DFT results

MoRh6Ga (P4/mmm) by r2SCAN meta-GGA -> volume 13.9 Å³ per atom
Bi2SSe2 (Pnma) by DFT (PBEsol) -> volume 26.1 Å³ per atom
magnesium mercury zinc sulfide (MgHgZn2S4) (Cm) by DFT (PBEsol) (remark: doubtful: it relaxed to a cell whose proportions differ from the given one's by over 8%) -> volume 21.5 Å³ per atom
scandium gallium telluride (Sc5GaTe4) (I4/m) by r2SCAN meta-GGA -> volume 24.8 Å³ per atom
BaScAgS2Se (Cmcm) by r2SCAN meta-GGA -> volume 24.0 Å³ per atom
intermetallic Ru2AuAl3 (P4/mmm) by r2SCAN meta-GGA -> volume 14.0 Å³ per atom
Zn2CdS2Se (Cmc2_1) by DFT (PBEsol) -> volume 21.9 Å³ per atom
Al2B2PSb2As (Cm) by PET-MAD-S 1.6 (machine-learned potential) -> volume 19.9 Å³ per atom